[PBEsol ΔSCF on r²SCAN+rVV10 geometries] pristine Co(0001), Co atom (in C11H10Co2O5; bonded to 4 C, and to 4 Co of the surface) of the adsorbed product of the step CCTBA → CO* + C11H10Co2O5* (CCTBA dissociates at its Co-C bond), θ = 1.19 nm⁻² (remark: its lab check passed, but had no case like this; its calibration, in a metal, may not carry over; the product may have lower forms; about the mean of a spin-split line; less sure for a transition metal in a compound): Co 2p3/2 binding energy (referenced to the Fermi level, calibrated to one measured line) = 779.00 eV